First-principles data

We ran HSE06 on r²SCAN geometries on a Ga atom (bonded to 4 O; 3.83 Å from the defect) at an O vacancy (charge 0; the missing O was bonded to 1 Ga and 3 Zn; nearest metals Ga at 1.4 Å, Zn at 1.7 Å, Zn at 2.0 Å, Zn at 2.2 Å and In at 2.9 Å) in a-In–Ga–Zn–O with cation ratio In:Ga:Zn = 1:1:2 (remark: such values missed their lab check; a learned potential made the glass) and found that its ⁷¹Ga quadrupole coupling C_Q (eQV_zz/h) is -14.3 MHz.

We ran r²SCAN+rVV10 on a slab model of the tetragonal ZrO₂ (112) surface (P42/nmc, free-standing, 8 cation layers) (indices referred to a 3.6 × 3.6 × 5.2 Å cell, in-plane lattice parameters optimized, as-cut areas used, clean surfaces) (remark: not checked against measurements) and found that its bulk energy difference ΔE, parent phase minus monoclinic (P21/c) phase is 60.9 meV per cation.